| Compound | Space group | Case | Theory | Remark | Result |
|---|---|---|---|---|---|
| gas-phase dissociative electron attachment e⁻ + SnMe3 → SnMe2 + CH3⁻ | - | - | r2SCAN-D4//ωB97X-D3(BJ) | not checked against measurements | thermodynamic energy threshold E_thr at 0 K 1.74 eV |
| sapphire (alumina) | - | H_i-C_O, charge +3, atom: C with 1 H at 1.06 Å, 2 O at 1.47 to 1.51 Å and 2 Al at 2.14 to 2.25 Å, part of the defect | r²SCAN | - | ground-state Bader charge of C 0.05 e |
| gaseous NHiPr⁺ | - | singlet, rearranged, cation of: isopropylaminyl radical | ωB97X-D3(BJ) | - | shortest d(C–H) 1.089 angstrom; shortest C-C distance 1.483 Å; shortest d(C–N) 1.290 angstrom; shortest d(N–H) 1.014 angstrom |
| hexagonal La2O3 | P-3m1 | interstitial H, in its lowest form at each charge | HSE06 | not checked against measurements | relaxation volume of the defect with charge -1, electron chemical potential at the VBM 3.5 Å³; relaxation volume for q = -1, E_F at the CBM 2.6 Å³; dΔE_f/dε for (001) in-plane biaxial strain (positive in tension), q = -1, ε_F = 0 at the VBM -92 meV/%; rate of change of formation energy with axial tensile strain, stress applied along [100] only, charge -1, electron chemical potential at the valence band maximum -16 meV/% |
| the aqueous cleavage of the Si-C bond of Si(OH)3-CH2NH2 (a cluster model of a low-k film, as made or after a plasma) by OH⁻ | - | 3 further explicit waters, etchant at 1 mol/L, associative path | ωB97M-V/C-PCM//B3LYP-D4 | this method missed its lab check | Gibbs free energy barrier at 25 °C (largest rise from the reactants or any preceding minimum) 103.6 kJ mol⁻¹; log10 of the pseudo-first-order Eyring rate constant per bond in s⁻¹ at 25 °C and 1 mol/L etchant -5.4 |
| amorphous InGaZnO_x (In/Ga/Zn molar ratio 4/1/1) | - | Ga atom (neighbours O at 1.81, 1.81, 1.87 and 1.88 Å; nearest metal Ga at 3.11 Å), defect-free, melt-quenched sample 2 | HSE06 ΔSCF on r2SCAN geometries | not checked against measurements; a learned potential made the glass | ΔBE(Ga 2p) relative to the Ga mean in the defect-free film -0.12 eV |
| Si0.5Ge0.5(100)-(2×1):H (one H per dimer atom) | - | etch step (*Ge)2(*SiH)GeH + Br(g) → (*Ge)2(*SiH)Ge• + HBr(g) (Br• taking H), 1.22 nm² supercell | HSE06-D3(BJ)//r2SCAN+rVV10 | not checked against measurements; one random arrangement of the alloy; without the halogen atom's spin-orbit coupling | energy of the separated products relative to the separated reactants -0.81 eV; energy of the adsorbed products relative to the separated reactants -1.13 eV |
| Rh(111) + 1.0 Br nm⁻² (terrace) | - | etch step *RhBr2 + *Br → RhBr3(g) (the Rh is an adatom, and takes Br from the terrace), surface unit cell of 0.99 nm² | transition-state theory on rev-vdW-DF2//r2SCAN+rVV10 | not checked against measurements; a higher saddle may lie on the way; its electronic state is in doubt; r2SCAN+rVV10's magnetism here may be an artefact; the products lie above the transition state | log10 of the rate coefficient for barrier crossing in s⁻¹ at 25 °C 7.2; log10 of the rate coefficient for barrier crossing in s⁻¹ at 250 °C 9.6; log10 of the rate coefficient for barrier crossing in s⁻¹ at 600 °C 10.8 |
| gaseous Mo(OSiF(OSiH3)2)Cl4 | - | - | ωB97X-D3(BJ) | - | dipole moment 2.45 D |
| gas-phase reaction As(OEt)3 → As(OEt)2 + OEt | - | - | PBE0-D3(BJ) | - | length of the As-O bond to the dissociating ligand before dissociation 1.790 angstrom; Wiberg-Mayer bond order to the leaving group (total) 0.77; relaxed bond force constant k_relaxed for the bond that dissociates 328 N/m; sum of Bader atomic charges over the leaving ligand in the reactant -0.61 e; D_e to unrelaxed fragments 334 kJ mol⁻¹ |
| bare TiN(100) | - | reaction Ru(EtCp)(dmpd) → Ru(EtCp)* + dmpd* (Ru(EtCp)(dmpd) = (2,4-dimethylpentadienyl)(ethylcyclopentadienyl)ruthenium) at a full inhibitor layer of acetic acid (bound by AcOH → C2H3O2* + ½ H2; 5.6 per nm²), 1.78 nm² cell | r2SCAN+rVV10 | not checked against measurements; from a constrained structure, not a true saddle; its electronic state is in doubt | activation barrier relative to the adsorbed state 7.20 eV |
| amorphous InGaZnO4 cooled from the melt at 270 K/ps | - | O atom (neighbours Ga at 1.83 Å (which has 4 O), Zn at 2.07 Å (4 O), In at 2.19 Å (5 O), In at 2.40 Å (6 O)), defect-free quenched model 2 in its rearranged, lower-energy state, convolved with a 1 eV broadening function, energy axis calibrated on the observed ZnO peak | r2SCAN with a full core hole | not checked against measurements; a learned potential made the glass | cross section at the 1st of 3 maxima in the O K-edge NEXAFS spectrum 1.09 Mb; O K-edge XANES peak height (absolute cross section, 2nd of 3 peaks) 0.90 Mb; O K-edge NEXAFS cross section at the 3rd of 3 maxima 0.37 Mb |